Simulation summary

Ti<sub>Si</sub>–Mg<sub>Si</sub> in 4H-SiC (on the hexagonal site of Si and the quasi-cubic site of Si, net spin 3 μB at charge +1 and 2 μB at charge 0) was studied in HISS + one-dimensional multiphonon theory with HSE06 coupling (remark: the spin is unsure; the pair isn't bound at some charges; such values missed their lab check badly, and real capture can be far faster), where its σ<sub>p</sub>(T = 300 K) for direct multiphonon capture of a hole at a defect of charge 0 equals 3.6e-16 cm².
Sn<sub>Ga</sub>–N<sub>O</sub> in InGaZnO<sub>4</sub> (#10) (with its cations ordered, on the O site with 2 Ga + 2 Zn neighbours at a mean 2.03 Å, net spin 1 μB at charge +1 and 0 μB at charge 0, in a metastable form at charge 0) was studied in DD-r²SCAN + one-dimensional multiphonon theory with HSE06 coupling (remark: depends on where the coupling is taken; such values missed their lab check badly, and real capture can be far faster), where its σ<sub>p</sub>(T = 300 K) for direct multiphonon capture of a hole at a defect of charge 0 equals 9.7e-18 cm².
Within HSE06 + one-dimensional multiphonon theory, C<sub>O</sub>–As<sub>Si</sub> in low quartz (SiO<sub>2</sub>) (net spin 0 μB at charge +1 and 1 μB at charge 0) (remark: it has rearranged away from the named sites; the same atoms are lower as another defect; depends on where the coupling is taken; such values missed their lab check badly, and real capture can be far faster) is found to have a σ<sub>p</sub>(T = 300 K) for direct multiphonon capture of a hole at a defect of charge 0 of 3.9e-21 cm², a σ<sub>p</sub>(T = 150 K) for direct multiphonon capture of a hole at a defect of charge 0 of 1.9e-21 cm², a σ<sub>p</sub>(T = 450 K) for direct multiphonon capture of a hole at a defect of charge 0 of 1.1e-20 cm², a hole capture coefficient C<sub>p</sub> at room temperature by direct multiphonon capture, initial charge state 0 of 2.2e-14 cm³/s and an E<sub>a</sub> of the hole-capture cross-section σ<sub>p</sub>(T) around 300 K (initial charge state q = 0) of 0.05 eV.
Within r²SCAN + one-dimensional multiphonon theory with HSE06 coupling, Si<sub>i</sub>–B<sub>Si</sub> in diamond cubic Si (#227) (net spin 0 μB at charge +1 and 1 μB at charge 0) (remark: one charge is never the lowest (negative U); from an extrapolated curve; other routes probably dominate; such values missed their lab check badly, and real capture can be far faster) is found to have a σ<sub>n</sub> (direct multiphonon, 300 K, q = +1) of 4.4e-16 cm².
Within HISS + one-dimensional multiphonon theory with HSE06 coupling, Cr<sub>Ga</sub> in CuAu-I ordered In<sub>0.5</sub>Ga<sub>0.5</sub>As (net spin 3 μB at charge 0 and 4 μB at charge -1) (remark: from an extrapolated curve; other routes probably dominate; such values missed their lab check badly, and real capture can be far faster) is found to have a σ<sub>p</sub>(T = 300 K) for direct multiphonon capture of a hole at a defect of charge -1 of 6e-14 cm².
Within r²SCAN + one-dimensional multiphonon theory with HSE06 coupling, H<sub>i</sub>–N<sub>As</sub> in zinc blende GaAs (net spin 0 μB at charge +1 and 1 μB at charge 0) (remark: from an extrapolated curve; such values missed their lab check badly, and real capture can be far faster) is found to have a σ<sub>p</sub>(T = 300 K) for direct multiphonon capture of a hole at a defect of charge 0 of 3.9e-16 cm².
Within DD-r²SCAN + one-dimensional multiphonon theory with HSE06 coupling, As on Al's site in α-Al2O3 (R-3c) (net spin 1 μB at charge -3 and 0 μB at charge -4, in a metastable form at charge -4) (remark: one charge is never the lowest (negative U); an unsure charge correction; the repulsion is overstated; depends on where the coupling is taken; such values missed their lab check badly, and real capture can be far faster) is found to have a σ<sub>n</sub> (direct multiphonon, 300 K, q = -3) of 8e-22 cm².
Within r²SCAN + one-dimensional multiphonon theory with HSE06 coupling, H<sub>i</sub>–v<sub>Ga</sub> in monoclinic Ga<sub>2</sub>O<sub>3</sub> (on the Ga site with 4 O neighbours at a mean 1.84 Å, net spin 1 μB at charge -1 and 0 μB at charge -2, in a metastable form at charge -1) (remark: such values missed their lab check badly, and real capture can be far faster) is found to have a σ<sub>n</sub> (direct multiphonon, 300 K, q = -1) of 4.4e-20 cm².
Sn<sub>Hf</sub>–C<sub>O</sub> in monoclinic HfO<sub>2</sub> (on the O site with 4 Hf neighbours at a mean 2.20 Å, net spin 2 μB at charge 0 and 1 μB at charge -1, in a metastable form at charge 0) was studied in r²SCAN + one-dimensional multiphonon theory with HSE06 coupling (remark: one charge is never the lowest (negative U); the host also self-traps holes; from an extrapolated curve; other routes probably dominate; such values missed their lab check badly, and real capture can be far faster), where its σ<sub>p</sub>(T = 300 K) for direct multiphonon capture of a hole at a defect of charge -1 equals 6.4e-20 cm².
V<sub>N</sub>–Ca<sub>Al</sub> in wurtzite AlN (#186) (net spin 0 μB at charge +2 and 1 μB at charge +1) was studied in r²SCAN + one-dimensional multiphonon theory with HSE06 coupling (remark: such values missed their lab check badly, and real capture can be far faster), where its σ<sub>p</sub>(T = 300 K) for direct multiphonon capture of a hole at a defect of charge +1 equals 4e-19 cm².
N<sub>O</sub> in cubic Sc<sub>2</sub>O<sub>3</sub> (#206) (net spin 1 μB at charge 0 and 0 μB at charge -1) was studied in HISS + one-dimensional multiphonon theory with HSE06 coupling (remark: other routes probably dominate; such values missed their lab check badly, and real capture can be far faster), where its σ<sub>p</sub>(T = 300 K) for direct multiphonon capture of a hole at a defect of charge -1 equals 3.2e-19 cm².
Ag<sub>Ga</sub> in zinc blende GaP (#216) (net spin 3 μB at charge +1 and 2 μB at charge 0) was studied in DD-r²SCAN + one-dimensional multiphonon theory with HSE06 coupling (remark: the spin is unsure; such values missed their lab check badly, and real capture can be far faster), where its σ<sub>p</sub>(T = 300 K) for direct multiphonon capture of a hole at a defect of charge 0 equals 1.6e-14 cm².